| Compound | Case | Functional | Remark | Result |
|---|---|---|---|---|
| antipolar orthorhombic (Pbca) HfO2 with uncompensated vacancies on 3.12% of the O sites | stress-free, Hf32O62 cell | r²SCAN+rVV10 | - | volume per cation 32.74 Å3 |
| otherwise clean GaAs(111)A-2×2 | reaction CH3* + H* → CH4(g) (recombinative desorption) at two bonded surface atoms (Ga-CH3 and As-H), 1.66 nm² cell | ωB97M-V//r²SCAN+rVV10 | not checked against measurements | energy change of reaction, final state = separated products -0.42 eV; reaction energy, final state = products on the surface before desorption -0.57 eV; energy of desorption of the gaseous product 0.16 eV |
| the reaction Al(N(CH3)2)(CH3)* → Al(N(CH3)2)* + CH3* on Mo(110) | - | harmonic transition-state theory on r²SCAN+rVV10//rev-vdW-DF2 | the same calculation in rev-vdW-DF2 missed its lab check on barriers | log10 k_f(200 °C) in s⁻¹ 5.5; log10 k_f(300 °C) in s⁻¹ 6.5; log10 k_f(400 °C) in s⁻¹ 7.1; log10 of the site-normalized backward rate constant in s⁻¹ at unit coverages, 300 °C 5.6 |
| BH₂N(C(CH₃)(NCH(CH₃)₂))(CH(CH₃)₂)/Cu(111) adsorption system | - | detailed balance with unit sticking on r²SCAN+rVV10//rev-vdW-DF2 | the same calculation in rev-vdW-DF2 missed its lab check on binding energies | log10 k_des (s⁻¹) at 200 °C 3.0; log10 k_des (s⁻¹) at 300 °C 6.0; log10 k_des (s⁻¹) at 400 °C 8.0 |
| wurtzite AlN with La on 8.33% of the cation sites | stress-free, one quasi-random Al44La4N48 cell | LDA | not checked against measurements | cell parameter a 3.162 angstrom; unit-cell edge c 5.038 angstrom |
| hydroxylated α-Al2O3(0001), with 15.3 bridging OH per nm² | C atom (bonded to 3 H and C; one of 8 alike) of intact adsorbed Ti(OiPr)4, coverage 0.73 per nm² | r²SCAN ΔSCF on r²SCAN+rVV10 geometries | its lab check passed, but had no case like this | C 1s BE (vs. E_vac of the adsorbate-free surface, one-point calibration to experiment) 289.41 eV |
| gaseous OsO2⁻ | anion of: osmium dioxide | ωB97M-V//ωB97X-D3(BJ) | - | ground-state multiplicity 2 |
| non-crystalline In–Ga–Zn oxide with [In]:[Ga]:[Zn] = 1:2:1 | Ga atom (bonded to 4 O; 3.63 Å from the defect) at an O vacancy (charge +2; the missing O was bonded to 2 In and 1 Ga; nearest metals Ga at 2.0 Å, In at 2.0 Å, In at 2.9 Å, In at 3.4 Å and Ga at 3.5 Å) | r2SCAN | not checked against measurements; a learned potential made the glass; includes a lasting rearrangement of the glass; without the cell's charged background, about 0.2 eV higher per unit of positive charge; with the core hole its sign may differ | Ga 1s binding energy shift in the initial-state approximation, relative to the Ga mean in the pristine film 0.29 eV; initial-state ΔBE(Ga 1s) vs. the same atom without the defect 0.13 eV |
| (101̄0)-oriented 180° domain wall in Al₀.₉₂₆Y₀.₀₃₇B₀.₀₃₇N with the wurtzite structure | inversion boundary IDB* with zigzag structure, one sample of random alloy disorder on 216 sites | HSE06 on r²SCAN+rVV10 geometries | not checked against measurements | E_DW 223 mJ/m²; average Peierls-type barrier for one-step motion of a flat domain wall 519 mJ/m² |
| otherwise adsorbate-free Si(001)-(2×1) capped by one monolayer of Ge | reaction Ge2H5* → GeH2* + GeH3* (decomposition of an adsorbed fragment; the group's GeH3 moves to a surface Ge atom that is three or more bonds from its site, and its Ge atom bonds to a surface Ge atom that is bonded to its site) at the two atoms of one dimer (Ge-Ge2H5 and Ge-H), lateral cell area of 2.36 nm² | r²SCAN+rVV10 | this method missed its lab check on barriers; a lower path may exist; other bonds change too | E_act 2.31 eV; reverse barrier from an intermediate 3.05 eV |
| non-crystalline In–Ga–Zn oxide with [In]:[Ga]:[Zn] = 1:1:4 | Zn atom (bonded to 4 O at 1.93 to 2.04 Å), sample 1, generated by quenching, no defect introduced | HSE06 on r²SCAN geometries | such values missed their lab check; a learned potential made the glass | C_Q (e²qQ/h) of ⁶⁷Zn 15.7 MHz |
| amorphous In-Zn oxide (In:Zn = 5:1) | Zn atom (bonded to 5 O at 1.98 to 2.17 Å), defect-free, quenched sample 2 | r²SCAN with semicore states | such values missed their lab check; a learned potential made the glass | C_Q (e²qQ/h) of ⁶⁷Zn -9.9 MHz |
| non-crystalline In–Ga–Zn oxide with [In]:[Ga]:[Zn] = 1:4:1 | Ga atom (neighbours O at 1.83, 1.86 and 1.96 Å; H at 2.20 Å; nearest metal Ga at 3.01 Å; 1.87 Å from the defect) with the most spin in its sphere at an O vacancy holding two H (charge +1; as H2; the missing O was bonded to 3 Ga; nearest metals Ga at 1.9 Å, Ga at 2.4 Å, Ga at 2.8 Å, Ga at 3.0 Å and Ga at 3.2 Å) | LAK on r²SCAN geometries | not checked against measurements; a learned potential made the glass; the isotropic part lacks core polarization; this form is never the stable one in HSE06 | ⁶⁹Ga Fermi-contact hyperfine constant 3621 MHz; ⁶⁹Ga hyperfine tensor principal component with the smallest absolute value 3534 MHz; ⁶⁹Ga hyperfine coupling A_yy (intermediate-magnitude principal value) 3535 MHz; largest-magnitude principal value of the ⁶⁹Ga hyperfine tensor 3795 MHz |
| bare NiAl(110) | Zr atom (bonded to 4 N, and to Ni of the surface) of intact adsorbed Zr(NMe2)4, coverage 1.08 per nm² | r²SCAN ΔSCF on r²SCAN+rVV10 geometries | its lab check passed, but had no case like this; its calibration, in a metal, may not carry over; less sure for a transition metal in a compound | E_B(Zr 3d5/2) (E_F = 0, calibrated to one experimental line) 180.33 eV |
| free-standing (011) slab of polar orthorhombic (Pca21) ZrO₂ with 8 cation layers | polar c axis, 2 O replaced with F (2 F per O) on each face of a 38 Å² surface cell | r²SCAN+rVV10 | not checked against measurements; it may have no barrier to the lower form; only metastable | effective coordination number in cation layer 1, counted from the positively polarized surface 5.5; effective coordination number in cation layer 2, counted from the positively polarized surface 6.8; effective coordination number in cation layer 3, counted from the positively polarized surface 6.4; effective coordination number in cation layer 4, counted from the positively polarized surface 6.4; effective coordination number in cation layer 5, counted from the positively polarized surface 6.4; effective coordination number in cation layer 6, counted from the positively polarized surface 6.5 |
| a bilayer of H-WSTe (Te-W-S from the bottom) on WSe2 in AbA CbC stacking | sites lettered from the bottom, anions in capitals, strained to a common lattice | rev-vdW-DF2 | not checked against measurements; sensitive to the choice of valence shells | ΔE_tot w.r.t. AbA BaB stacking 41.34 meV per unit cell; distance from the top atomic plane of the lower layer to the bottom atomic plane of the upper layer 3.542 angstrom |